{"compound": "Ni5InP", "space_group": "P4/mmm, No. 123", "method": "r2SCAN meta-GGA", "remark": "metallic, and in good metals electrons carry most of the heat", "Wiedemann–Franz electronic thermal conductivity at 300 K [W/(m K)]": 64, "Pugh ratio (K/G)": 2.32, "longitudinal wave velocity [km/s]": 5.88, "transverse speed of sound [km/s]": 3.08, "mean sound speed [km/s]": 3.44, "Debye temperature TD [K]": 446, "κ_min [W/(m K)]": 1.3}
{"compound": "LuRuB2", "space_group": "Pnma, No. 62", "method": "r2SCAN meta-GGA", "absorption cross section per particle volume (C_abs/V) for a small sphere immersed in water, 400 to 700 nm [μm²/μm³]": 13, "absorption cross section per particle volume (C_abs/V) for a small sphere immersed in water, 700 to 1350 nm [μm²/μm³]": 4.3}
{"compound": "TlAg2TcBr8", "space_group": "P-1, No. 2", "method": "r2SCAN+rVV10", "minimum Tc–Br interatomic distance [Å]": 2.50, "minimum Ag–Br interatomic distance [Å]": 2.61, "minimum Tl–Br interatomic distance [Å]": 2.89}
{"compound": "LiSr2PtO6", "space_group": "P2_1/c, No. 14", "method": "r2SCAN meta-GGA", "Pt-site μ_spin magnitude (incl. SOC) [Bohr magnetons]": 0.71, "O-site μ_spin magnitude (incl. SOC) [Bohr magnetons]": 0.20}
{"compound": "PtAu5", "space_group": "Cmmm, No. 65", "method": "r2SCAN meta-GGA", "average Bader charge of Pt [e]": -0.11, "average Bader charge of Au [e]": 0.02}
{"compound": "Ti3Ni2Pd3", "space_group": "Immm", "method": "r2SCAN meta-GGA", "minimum Ti–Ni interatomic distance [Å]": 2.49, "minimum Ni–Pd interatomic distance [Å]": 2.67, "minimum Ti–Pd interatomic distance [Å]": 2.67}
{"compound": "Pd2PtAs", "space_group": "Cmcm, No. 63", "method": "r2SCAN meta-GGA", "density of states at the Fermi energy [per eV per atom]": 0.37}
{"compound": "NaBeVO4", "space_group": "I-4, No. 82", "method": "r2SCAN meta-GGA", "average Bader charge of Na [e]": 0.90, "average Bader charge of Be [e]": 1.76, "average Bader charge of V [e]": 2.30, "average Bader charge of O [e]": -1.24}